LiGa3As2Te2 [P-4m2] by PBEsol -> volume 25.6 Å³/atom
TiMo2 [Fd-3m] by r²SCAN -> electron-phonon coupling constant λ 0.292, electrons' mean free path at 300 K 9.866 nm
In2B2NSb3 [P3m1] by r²SCAN (remark: without LO-TO splitting) -> highest zone-center phonon 605 cm-1
BaSr5SSe3Te2 [Cm], -2.4% uniaxial strain along [100], other dimensions held by DD-RSH-CAM -> calculated band gap 3.20 eV